First-principles data

C₄H₁₁NO₂Se in Pmn2₁, on the lattice of C4H11NO2S / r2SCAN+D3(BJ) / calculated E_gap: 4.52 eV
GaPdSc in P6₃/mmc / HSE06 hybrid DFT / calculated E_gap: 0.00 eV